Simulation summary

We ran r2SCAN on PBEsol geometries on random substitution of silicon by fluorine in NiSi in Pnma, #62 (12.0 defects per 100 lattice sites, i.e. 24% of the Si sublattice) (remark: the lattice partly rebuilt itself on relaxing; a cell changed shape, which a film might not allow; not fully relaxed) and found that its approximate percentage of the projected density of states at EF on Ni atoms is 85 %, its approximate percentage of the projected density of states at EF on Si atoms is 11 % and its approximate percentage of the projected density of states at EF on F atoms is 4 %.

When the short-circuited TiN(111)/Pca2_1-Hf₀.₅Zr₀.₅O₂(001)/TiN(111) heterostructure with each electrode terminated by its Ti plane (8 cation planes thick, ordered alloy, rock-salt TiN strained to fit the film, abrupt single-domain model, polarization counted from cubic fluorite, with 1/2 O removed and 1/2 N added for each outermost cation at its top interface, polarized away from the top interface) is calculated with r2SCAN+rVV10 (remark: not checked against measurements; the film became distorted at an interface), the P⊥(mid-film)/P⊥(bulk) is 87 %.

When a Ga atom (bonded to 5 O; 3.97 Å from the defect) at an O vacancy with one H 2.8 Å away (charge -1; as H on metal; the missing O was bonded to 3 Ga; the metals nearest to the vacant site are Ga at 1.5 Å, Ga at 1.7 Å, Ga at 2.2 Å, Ga at 3.2 Å and Ga at 3.3 Å) in amorphous In-Ga oxide (In:Ga = 1:5) is calculated with DFT (r2SCAN) (remark: not checked against measurements; a learned potential made the glass; metals trap two of the electrons, and in HSE06 such forms are almost never as stable as charge +1; without the cell's charged background, about 0.2 eV higher per unit of positive charge; with the core hole its sign may differ), the Ga 1s binding energy shift without final-state effects, relative to the Ga average in the defect-free film is -0.04 eV and the Ga 1s binding energy shift without final-state effects, relative to the same atom in the absence of the defect is 0.05 eV.

When the recoil ejection of H from the surface of fully H-terminated Si(110) surface dosed with a further 3.2 H atoms per nm² (H recoil perpendicular to and away from the surface, outermost site, 1 H–Si surface bond, cell area 1.25 nm², 0 K) is calculated with DFT (r2SCAN) (remark: this method missed its lab check on differences between elements' cohesive energies), the vertical dissociation energy for removing a neutral hydrogen atom at fixed geometry is 3.82 eV.

When an ordered monolayer of the thiol C11H24S (R-SH → RS* + ½ H2, R = undecyl) on unmodified iridium (111) (Γ = 3.93 molecules nm⁻², 1/cell) is calculated with BEEF-vdW on rev-vdW-DF2 geometries (remark: not checked against measurements), the bare-substrate work function is 5.72 eV.

When an O atom (bonded to 3 Ga and 1 Zn at 1.85 to 2.19 Å) in amorphous gallium zinc oxide with an atomic Ga:Zn ratio of 5:1 (quenched, defect-free, sample ID 8) is calculated with DFT (r2SCAN) (remark: such values missed their lab check; a learned potential made the glass; the sign means little, as η is near 1), the ¹⁷O C_Q is 1.86 MHz and the η (EFG) is 0.93.

We ran RPBE on rescaled r2SCAN geometries on a pair of nitrogen interstitials in Rh in Fm3̄m, #225 (supercell: 108 sites, separation: 2.88 Å, shared host neighbors: 2, Rh neighbors of each N: 6) (remark: not checked against measurements) and found that its pair binding energy (positive when binding is favorable) is -0.212 eV.

When a Zn atom (neighbours O at 1.91, 1.94, 1.97 and 2.47 Å; nearest metal Ga at 2.80 Å; 2.73 Å from the defect) at an O vacancy (charge +2; the missing O was bonded to 2 Ga and 1 Zn; nearest metals Ga at 2.0 Å, Ga at 2.4 Å, Zn at 2.7 Å, Ga at 3.5 Å and Ga at 3.7 Å) in amorphous gallium zinc oxide with an atomic Ga:Zn ratio of 1:1 is calculated with HSE06 ΔSCF on r2SCAN geometries (remark: not checked against measurements; a learned potential made the glass; without the cell's charged background, about 0.2 eV higher per unit of positive charge), the ΔBE(Zn 2p) relative to the Zn mean in the defect-free film is 0.76 eV.

When an In atom (bonded to 5 O; 3.99 Å from the defect) at an O vacancy (charge 0; the missing O was bonded to 2 In and 1 Ga; nearest metals Ga at 1.5 Å, In at 1.8 Å, In at 2.3 Å, Ga at 3.4 Å and Ga at 3.4 Å) in amorphous In-Ga oxide (In:Ga = 1:2) is calculated with DFT (r2SCAN) (remark: not checked against measurements; a learned potential made the glass; with the core hole its sign may differ), the In 1s binding energy shift without final-state effects, relative to the In average in the defect-free film is 0.19 eV and the In 1s binding energy shift without final-state effects, relative to the same atom in the absence of the defect is -0.20 eV.

We ran DFT (r2SCAN) on (111) cleavage with P replacing Ge atoms at the fracture plane in Ge in Fd3̄m, #227 (phosphorus sheet concentration 1.79/nm², equivalent to 1 in every 4 primitive planar cells, neutral supercell, split at an interlayer distance of 2.46 Å) (remark: on a k-mesh that may miss the band edges) and found that its theoretical bandgap at a rigid opening displacement of 2.2 Å is 0.00 eV.

We ran r2SCAN+rVV10 on rev-vdW-DF2 geometries on an ordered monolayer of the carboxylic acid C7HF5O2 (R-COOH → RCOO* + ½ H2, R = pentafluorophenyl) on unmodified platinum (111) (remark: this kind of calculation missed its lab check) and found that its surface density that minimises the energy per adsorbed molecule (3, 3.75 and 4.28 compared) is 4.28 molecules/nm².

When Ir_Ga in beta-Ga₂O₃ in C2/m, #12 (charge +2, spin 1, on the Ga site with 6 O at a mean 2.00 Å, about Cs symmetry, nucleus: Ir with 6 O at 1.91 to 2.01 Å, part of the defect and with the most spin) is calculated with hybrid DFT (HSE06) (remark: transition-metal guests' couplings missed their lab check; much of the isotropic part may be the PAW potential's error; the PAW potential made test molecules' isotropic parts too large; the orbital term is left out, and may be large; the isotropic part lacks core polarization; in a test radical the isotropic part was over 25% off the all-electron value), the principal ¹⁹³Ir hyperfine coupling constant (smallest in magnitude) is -55.3 MHz, the intermediate-magnitude principal value of the ¹⁹³Ir hyperfine tensor is -86.6 MHz and the largest-magnitude principal value of the ¹⁹³Ir hyperfine tensor is -87.8 MHz.

When TiCl₄* → TiCl₃* + Cl* on the Al-terminated Al₃Ti(110) surface with 7.1 CH₃/nm² preadsorbed (simulation cell of 1.4 nm² in the surface plane) is calculated with rev-vdW-DF2 (remark: this method missed its lab check on clean surfaces' barriers; the layer has a lower arrangement that the search missed; the surface itself rearranges; the layer rearranges into a higher form than its reference, and a lower one may exist; the search may have missed a lower arrangement of the layer; the layer is metastable; getting through the layer probably has a higher barrier; only an estimate, as no saddle converged; it binds differently on the clean surface), the ΔETS relative to the clean surface (gas-phase reference for both) is 1.66 eV.

When gaseous Cr(CO)4(PH3)⁻ (doublet, anion of: tetracarbonyl(phosphine)chromium) is calculated with ωB97X-D3(BJ), the maximum C–Cr–P valence angle is 176 °.

When the reactant complex of the gas-phase abstraction MoHCp(CO)3 + O → MoCp(CO)3 + OH (S = 1) is calculated with ωB97X-D3(BJ), the ΔS(298 K, 1 bar) relative to separated reactants is -97.3 J/(mol K), the Mo···O separation in the additional bonding contact between the reactants is 1.73 Å, the Mo-O Mayer bond order (extra bond between the reactants) is 1.93, the Σq_Hirshfeld (atoms of reactant 1) is 0.38 e and the summed atomic spin populations Σρ_spin of the reactant 1 fragment is 1.61.

When S on O's site next to interstitial O in α-quartz SiO2 in P3221 (charge +1, spin 1/2, about C1 symmetry, nucleus: Si with 4 O at 1.58 to 1.69 Å, 2.82 Å from the atom with the most spin) is calculated with DD-PBE0 on HSE06 geometries (remark: the isotropic part lacks core polarization), the ²⁹Si Fermi contact term is 4.27 MHz and the A_dip(²⁹Si) (A∥ = A_iso + 2A_dip) is -0.92 MHz.

We ran DFT (r2SCAN) on a self-supporting film (orientation (110), thickness 2.97 nm) of OsAl in Pm3̄m, #221 (14 atomic layers thick, [001] transport at 300 K, states projected onto atom-centered spheres) and found that its proportion of conductance from surface states in the ballistic limit (weight within 5 Å of the surface exceeding 75%) is 3 %.

When TaCp2 adsorbed on N-terminated ε-TaN(10-11) is calculated with rev-vdW-DF2, the net Bader charge of the adsorbate is -0.17 e, the adsorption-induced work function change at a coverage of one adsorbate per 1.96 nm² is -0.52 eV and the wavenumber of the stiffest harmonic adsorbate mode is 3160 cm^-1.

When the aqueous-phase reaction of F⁻ with SiF₃-SiH₂F (Si cluster model) that breaks the Si-Si bond (with 3 extra explicit water molecules and 1 M etchant, via an associative route) is calculated with ωB97M-V/C-PCM//B3LYP-D4 (remark: this method missed its lab check), the Gibbs free energy of the first intermediate (adduct) relative to the separated reactants at 25 °C is -45.9 kJ mol⁻¹, the Gibbs energy at 25 °C of the second transition state, where the silicon–oxygen bond forms, referenced to infinitely separated reactants is -34.1 kJ mol⁻¹, the relative free energy at 25 °C of the adduct formed as the second intermediate, with the sum of the isolated reactants set to zero is -34.1 kJ mol⁻¹, the INT3 free energy at 25 °C referenced to infinitely separated reactants (after bond scission, with a new group on the reaction center) is 4.4 kJ mol⁻¹, the ΔG‡ of TS4 measured from the separated reactants at 25 °C (step with 2 H transfers) is 13.6 kJ mol⁻¹ and the Gibbs free energy change from the separated reactants to the product complex at 25 °C is -163.5 kJ mol⁻¹.

When a bilayer of HfSSe (S-Hf-Se from the bottom) in AbC BaC stacking (registry given bottom first, anions in caps) is calculated with r2SCAN+rVV10, the interlayer spacing d (between the facing atomic planes) is 3.147 Å, the rigid-layer shear mode frequency is 12.6 cm^-1 and the interlayer breathing mode of rigid layers is 28.4 cm^-1.

We ran r2SCAN+rVV10//rev-vdW-DF2 on SiH2I2 adsorbed on Si-terminated MnP-type RhSi(011) (axes b < a < c) precovered with 8.8 Cl per nm² (1.58 nm² cell) (remark: the same calculation in rev-vdW-DF2 missed its lab check on clean surfaces) and found that its adsorbate binding energy (negative = attractive) is -0.76 eV.

When the recoil ejection of F from the surface of fluorinated (1̄11)-oriented surface of monoclinic-phase ZrO₂ with fluorine at 18.0 atoms per square nanometre (kick 25° from the outward normal at a random open azimuth to the outermost F, which has 1 F-Zr bond to the surface, 1.33 nm² cell at 0 K, single trajectory after a 8.559 eV recoil) is calculated with r2SCAN molecular dynamics, the change in potential energy ΔU at t = 6.96 fs is 1.49 eV, the change in potential energy ΔU at t = 13.69 fs is 3.09 eV, the change in potential energy ΔU at t = 22.81 fs is 4.44 eV, the change in potential energy ΔU at t = 34.98 fs is 5.44 eV and the change in potential energy ΔU at t = 48.66 fs is 5.88 eV.

We ran ωB97M-V on a saddle from the learned potential OrbMol-v2 on the gas-phase oxygen transfer Co(CO)2(NO) + N2O → CoO(CO)2(NO) + N2 (remark: not checked against measurements; DFT didn't confirm this saddle; spin-contaminated; a far lower saddle may exist) and found that its saddle-point electronic energy relative to the reactant asymptote on the singlet PES (step 1 of 2) is 177.9 kJ mol⁻¹.

When an O atom (of a hydroxyl; neighbours Zn at 2.00 Å (which has 4 O), Zn at 2.03 Å (4 O), Zn at 2.13 Å (4 O); H at 0.970 Å; 0.97 Å from the defect) at interstitial H (charge -1; as a hydroxyl; nearest metals Zn at 2.3 Å, In at 2.4 Å, Zn at 2.5 Å, Zn at 2.6 Å and In at 3.1 Å) in amorphous indium zinc oxide with an atomic In:Zn ratio of 1:2 is calculated with HSE06 on r2SCAN geometries (remark: such values missed their lab check; a learned potential made the glass; it may ionize in a larger cell; metals trap two of the electrons, and in HSE06 such forms are almost never as stable as charge +1; includes a lasting rearrangement of the glass), the ¹⁷O C_Q is -6.28 MHz and the η (EFG) is 0.35.

When Cl loss from SiHCl₃* to give SiHCl₂* and Cl* on the Si-terminated (101̄2) facet of NbSi₂ already carrying 13.7 Si adatoms per nm² (simulation cell of 1.53 nm² in the surface plane) is calculated with RPBE//rev-vdW-DF2 (remark: the layer has a lower arrangement that the search missed), the energy of the activated complex relative to the reactant in the gas phase is 1.39 eV.

We ran ωB97M-V//ωB97X-D3(BJ) on gaseous Zn(allyl)2 (name: bis(allyl)zinc) and found that its zinc 4s content of the orbital containing the added electron in the relaxed negative ion is 37 %, its carbon 2p content of the orbital containing the added electron in the relaxed negative ion is 24 %, its carbon 2s content of the orbital containing the added electron in the relaxed negative ion is 5 %, its fraction of the relaxed anion's excess-electron orbital outside the occupied free-atom shells is 32 % and its r_rms of the extra electron's orbital in the relaxed anion is 2.7 Å.

When In on P's site in zinc-blende InP in F-43m (charge +3, spin 1/2, about Cs symmetry, nucleus: In with 3 P at 2.49 to 2.56 Å and 1 In at 2.87 Å, 2.87 Å from the atom with the most spin, mean of 2 alike) is calculated with PBEsol on HSE06 geometries (remark: this charge is never the stable one), the local spin population from Voronoi analysis is 0.128 electrons.

We ran RPBE//r2SCAN+rVV10 on the removal of one surface atom as AlI(g) on I-covered Al(100) at a coverage of 9.4 I atoms/nm², starting from the clean surface (lateral cell area of 1.27 nm²) (remark: not checked against measurements; a rebuilt layer, which a real surface needn't reach; an upper bound) and found that its energy of removal at the most favourable site found, using surface ligands where any are needed is 1.33 eV.

When the ligand transfer F* + SiCl4 → Cl* + SiFCl3, which hands Cl to a top Zr atom (originally bonded to 6 F; already with 2 Cl in place of as many F) on (100) crystal plane of beta-phase ZrF₄, as a surface (lateral cell area of 1.54 nm²) is calculated with ωB97M-V//r2SCAN+rVV10 (remark: not checked against measurements; includes a rearrangement after desorption; other bonds change too), the reaction energy of the product desorption step is -0.49 eV.

When Si₃H₈* → SiH₃SiH₂SiH₂* + H* on the Si-terminated NiSi₂(111) surface with 5.2 CH₂CHCH₂/nm² preadsorbed (simulation cell of 1.15 nm² in the surface plane) is calculated with rev-vdW-DF2 (remark: the layer has a lower arrangement that the search missed; the surface itself rearranges; the search may have missed a lower arrangement of the layer; the barrier may be too low, as DFT didn't follow the whole path), the Si-H bond length in the transition state (breaking bond) is 2.39 Å, the absolute value of the transition-state imaginary frequency, frozen slab is 633 cm^-1, the net charge on the adsorbate at the saddle point (Bader partitioning) is -0.38 e and the zero-point vibrational energy correction to the forward reaction barrier is -0.13 eV.

When an O atom (bonded to 1 In and 2 Ga at 1.85 to 2.07 Å) in amorphous In-Ga-Zn oxide (In:Ga:Zn = 1:4:1) (defect-free, quenched sample 6) is calculated with DFT (r2SCAN) (remark: such values missed their lab check; a learned potential made the glass), the ¹⁷O C_Q is 5.95 MHz and the η (EFG) is 0.23.

We ran HSE06 + transition-state theory with r2SCAN prefactors on interstitial H in amorphous InGaZnO4 of low density (5.24 g/cm³) (168-atom sample no. 6) (remark: a learned potential made the glass; the activation energy is too high, to judge by measurements) and found that its log10 of the diffusion pre-exponential factor D0 in cm²/s, charge state +1, 100 to 400 °C is -1.3.